First-principles data

formula & symmetry & system & theory & remark & result \\
\hline
MgGa$_4$O$_7$ & No. 15 & H interstitial ($\mathrm{H_{i}}$) & HSE06 & - & charge-state transition level (+/−) referenced to the VBM 4.36 eV; charge-state transition level (+/−) under the CBM 0.14 eV \\
monoclinic ZrO2 & P21/c & Hf on Zr's site next to Ta on Zr's site & r2SCAN & - & charge-state transition level (+/0) referenced to the VBM 3.88 eV \\
Cu$_2$HgSiTe$_2$Se$_2$ & No. 5 & Te vacancy ($\mathrm{V_{Te}}$) & DD-RSH-CAM & - & charge-state transition level (0/−) referenced to the VBM 0.91 eV; charge-state transition level (0/−) under the CBM 0.18 eV \\
wurtzite BeSe & - & Se vacancy ($\mathrm{V_{Se}}$) & DD-RSH-CAM & further charges may be stable & charge-state transition level (2+/+) referenced to the VBM 2.10 eV; charge-state transition level (2+/+) under the CBM 2.47 eV; charge-state transition level (+/0) referenced to the VBM 2.17 eV; charge-state transition level (+/0) under the CBM 2.41 eV; charge-state transition level (0/2−) referenced to the VBM 3.68 eV; charge-state transition level (0/2−) under the CBM 0.90 eV \\